RPBE run on volume diffusion of nitrogen in rhodium (remark: the same calculation in r2SCAN missed its lab check) finished: total activation energy for diffusion = 1.13 eV
r2SCAN+rVV10 run on pristine TiN(100), surface N atom (bonded to 5 Ti, and to B of the adsorbate; 0.1 Å above the adsorbate-free surface's top heavy atom) beside intact adsorbed BF3, coverage 0.86 per nm² finished: minimum N–Ti bond length = 2.21 Å, longest N-Ti bond distance = 2.26 Å, N–B bond length to the adsorbate = 1.53 Å
DD-RSH-CAM run on tetragonal TiPbO3 [P4mm], C(Ti) finished: shortest C–O bond length, q = +2 = 1.23 Å, off-center distance of the C dopant, charge state +2 = 1.06 Å, shortest C–O bond length, q = 0 = 1.23 Å, off-center distance of the C dopant, charge state 0 = 1.06 Å, shortest C–O bond length, q = -2 = 1.14 Å, off-center distance of the C dopant, charge state -2 = 0.35 Å
scalar-relativistic r2SCAN run on isolated neutral S–Cd atom pair, lowest electronic state found, the interaction energy over the bare nuclei's repulsion (remark: not checked against measurements) finished: screening function at r = 0.6 Å = 0.0445, screening function at r = 0.7 Å = 0.0316, screening function at r = 0.8 Å = 0.0215, screening function at r = 0.9 Å = 0.0146, screening function at r = 1 Å = 0.0101, screening function at r = 1.1 Å = 0.00706
HSE06 + Boltzmann transport with a constant relaxation time run on CaCu5-type Cu5Sr, r2SCAN structure (remark: the same calculation in r2SCAN missed its lab check on Hall coefficients for a constant mean free path; a component's sign depends on the scattering that is assumed) finished: ordinary Hall effect (OHE) coefficient in a weak a-axis magnetic field at 295 K (negative for electrons) = 0.113 ×10⁻¹⁰ m³/C, R_H (ordinary, B → 0, B ∥ c, T = 295 K, negative if electron-like) = -3.06 ×10⁻¹⁰ m³/C, orientationally averaged weak-field ordinary Hall coefficient at 295 K = -0.944 ×10⁻¹⁰ m³/C
r2SCAN-D4//ωB97X-D3(BJ) run on the gas-phase dissociative ionization e⁻ + CCl2 → CCl⁺ + Cl + 2 e⁻ finished: thermodynamic threshold (T = 0 K) = 12.45 eV
PBEsol ΔSCF on r2SCAN+rVV10 geometries run on bare monoclinic HfO2(-111), C atom (in C9H24HfN3; bonded to 3 H and C; C-C 1.52 Å) of the adsorbed product of the step Hf(NEtMe)4 → Hf(NEtMe)3* + NEtMe*, coverage 0.76 per nm² (remark: not checked against measurements; the product may have lower forms) finished: C 1s XPS chemical shift with respect to C bonded to 3 H and one C in gaseous tetrakis(ethylmethylamido)hafnium = 0.01 eV
HSE06-D3(BJ)//r2SCAN+rVV10 run on β-Si3N4 (0001) surface with NH2 and NH densities of 6.0 and 6.0 nm⁻², respectively, reaction N-H* + SiPh(OMe)3 → N-SiPh(OMe)2* + MeOH (first ligand exchange), 1.50 nm² cell (remark: r2SCAN+rVV10 missed its lab check on barriers; a higher saddle may lie on the way) finished: activation barrier relative to the adsorbed state = 1.13 eV, E_TS − E(separated reactants) = 0.30 eV, reverse barrier from the adsorbed products = 1.11 eV, overall energy barrier including desorption (largest rise from any state to a later one) = 1.13 eV
harmonic transition-state theory on optB88-vdW//rev-vdW-DF2 run on elementary step SiF3CH3* → SiF2CH3* + F* over the silicon-terminated (021) facet of C49-phase TiSi2 (axis convention a < c < b) (remark: the same calculation in rev-vdW-DF2 missed its lab check on barriers; DFT didn't follow the whole path) finished: base-10 logarithm of the forward reaction rate constant in s⁻¹ at 200 °C = 4.8, base-10 logarithm of the forward reaction rate constant in s⁻¹ at 300 °C = 6.0, base-10 logarithm of the forward reaction rate constant in s⁻¹ at 400 °C = 6.8, log10 of the reverse rate coefficient in s⁻¹ per surface site at 300 °C, for unit coverages of the reacting species = 4.5, base-10 logarithm of the reactive sticking coefficient at 300 °C = -6.6
LAK on r2SCAN geometries run on amorphous multicomponent oxide with In, Ga and Zn cations in a mole ratio of 5:1:6, Zn atom (bonded to 4 O; 3.86 Å from the defect) at interstitial H (charge -1; as H on metal; nearest metals Zn at 1.7 Å, Zn at 1.7 Å, Zn at 1.8 Å, In at 2.9 Å and Zn at 3.3 Å) (remark: such values missed their lab check; a learned potential made the glass; usually not the lowest form at this charge; includes a lasting rearrangement of the glass) finished: ⁶⁷Zn C_Q = 28.3 MHz
r2SCAN+rVV10 on rev-vdW-DF2 geometries run on clean Mo(110), ordered monolayer of the phosphonic acid C10H6F17O3P (R-PO(OH)2 → RPO3H* + ½ H2, R = 1H,1H,2H,2H-perfluorodecyl), 2.38 molecules per nm², 1 per cell (remark: this kind of calculation missed its lab check; such changes were mostly too negative) finished: work function shift ΔΦ on coating = -0.84 eV
RPBE on rescaled rev-vdW-DF2 geometries run on substitutional Sb on one Si site 1.5 Å below the Si-terminated IrSi(011) surface, axes b < a < c (remark: the same calculation in rev-vdW-DF2 missed its lab check on pure metals; metastable, as the impurity lies lower away from the site) finished: energy change on replacing one silicon atom with antimony drawn from gaseous SbH3 less 3/2 H2, the removed atom going to solid silicon = 0.58 eV